At the r²SCAN level, Mg2Hf (P-3m1) shows a B_0 of 59 GPa.
According to HSE06 with spin-orbit coupling, hexagonal beryllium telluride (P6₃mc, hexagonal) has a calculated band gap of 2.56 eV. Measurements on BeTe (F-43m) find a band gap of 2.8 eV (indirect).
At the r2SCAN+U level, cubic magnesium orthovanadate (P4₃32, cubic) shows a formation energy of -2.76 eV atom⁻¹.
At the r²SCAN level, a (111) slab of monoclinic Pd₅Tl₃ (C2/c, monoclinic) shows a surface energy σ of 1.01 J/m^2.
According to r²SCAN, Nb4PtZn2 (Cmmm) has an average volume per atom of 16.3 Å^3/atom.
According to RPBE, the (110) surface of NiBe3 (Fm-3m) has a H adsorption energy (RPBE) of -0.42 eV.
At the r2SCAN+D4 level, Pt2GaGeSe8 (C2/m) shows a net magnetic moment μ of 0.00 μB/atom.
At the r²SCAN level, monoclinic Fe₂Co₂Al₇ (C2/m, monoclinic) shows an average volume per atom of 13.2 Å^3/atom.
At the r2SCAN+rVV10 level, monoclinic Rb₂Ge₂S₅ (C2/c, monoclinic) shows a net magnetic moment μ of 0.00 μB/atom.
At the r²SCAN level, tetragonal Co₂RhPt₂ (I4/mmm, tetragonal) shows a net magnetic moment μ of 1.19 μB/atom.
According to r²SCAN, tetragonal ZrZn₃Al₂ (P4/mmm, tetragonal) has a G of 64 GPa and a Young's modulus E of 158 GPa.
According to GGA-PBEsol, orthorhombic ScCoSi (Pnma, orthorhombic) has a formation energy of -0.91 eV atom⁻¹.
According to r²SCAN, a (100) slab of orthorhombic nickel diarsenide (Pbca, orthorhombic) (nonmagnetic calculation) has a work function Φ of 4.98 eV.
At the r²SCAN level, monoclinic Li₂B₆O₉F₂ (Cc, monoclinic) shows an average volume per atom of 10.3 Å^3/atom.
At the r²SCAN level, trigonal TiTaCo₃Ga (P3m1, trigonal) shows a spin polarization of the current (negative for minority spin) of 100 %, a smallest principal plasma frequency of 1.55 eV, a highest Drude plasma frequency along any direction of 2.05 eV, a product of bulk resistivity and electron mean free path of 47.1 10⁻¹⁶ Ω m², a ρλ along the best axis of 32.7 10⁻¹⁶ Ω m² and a resistivity–mean free path product along the least favorable axis of 60.3 10⁻¹⁶ Ω m².
According to r²SCAN, tetragonal ThRu₂Si₂ (I4/mmm, tetragonal) has a theoretical density of 9.44 g/cm³, a decomposition energy ΔE_d (compound minus competing phases) of -163 meV/atom, a cohesive energy per atom of 6.56 eV atom⁻¹ and a density of states at the Fermi energy of 0.44 per eV per atom.
According to r²SCAN, rhombohedral Ru₃Pt (R3̄m, rhombohedral) (nonmagnetic calculation) has a formation energy of 0.01 eV atom⁻¹.
At the r2SCAN+rVV10 level, the (01-15) surface of ZnAlSbTe (R3m) (remark: may be polar) shows a surface energy σ of 0.79 J/m^2.
At the r²SCAN level, tetragonal TiWCo₂Ge₂ (I4̄2d, tetragonal) shows a B_0 of 198 GPa.
According to DD-r2SCANH with spin-orbit coupling, tetragonal InB₃P₄ (I4̄2m, tetragonal) has a calculated band gap of 1.24 eV.
At the HSE level, monoclinic KTlZrF₈ (C2/c, monoclinic) shows a calculated direct gap E_g^dir of 5.39 eV, a calculated E_g (with SOC) of 5.40 eV, a theoretical density of 5.54 g/cm³ and a decomposition energy ΔE_d (compound minus competing phases) of 4 meV/atom.
According to r2SCAN+rVV10, orthorhombic Mg₂SnSe₄ (Cmmm, orthorhombic) has a formation energy of -1.03 eV atom⁻¹.
According to the study of adsorption in HSE06 (starting from r2SCAN+rVV10's structures), the (100) surface of K2Pt2V2OS7 (Pmn21) (slab: large) has a DFT-HSE06 adsorption energy of atomic hydrogen of 0.15 eV.
According to r²SCAN, orthorhombic TaNbSi (Pnma, orthorhombic) has a net magnetic moment μ of 0.00 μB/atom.